According to PBEsol, a neutral Ag vacancy (next to 7 Ag and 6 Cu) in Ag5Cu6Al (Cm) (36-atom cell) has a DOS within ~0.4 eV of E<sub>F</sub> of 0.295 states/eV per atom.